Calculated properties

r2SCAN (on a learned potential's structures, which DFT didn't relax again where its forces were small, with any size correction from that potential's own relaxations) predicts that cubic holmium digermanate (space group Fd$\bar{3}$m) (ion: Cu, by: interstitial, directions: 1) has a migration barrier for interstitial Cu along the easiest path of 1.93 eV.